First-principles data

reduced-density amorphous InGaZnO₄ (ρ = 5.53 g cm⁻³), Ga atom (neighbours O at 1.83, 1.83 and 1.86 Å; H at 1.64 Å; nearest metal Zn at 3.09 Å; 1.64 Å from the defect) at an O vacancy holding two H (charge +2; as one H on metal and a hydroxyl; the missing O was bonded to 1 Ga and 2 Zn; nearest metals Ga at 2.1 Å, Zn at 2.2 Å, Zn at 2.5 Å, Zn at 3.3 Å and Ga at 3.9 Å) by LAK ΔSCF on r2SCAN geometries (remark: not checked against measurements; a learned potential made the glass; without the cell's charged background, about 0.2 eV higher per unit of positive charge) → E_B(Ga 2p) − ⟨E_B(Ga 2p, defect-free film)⟩ -0.06 eV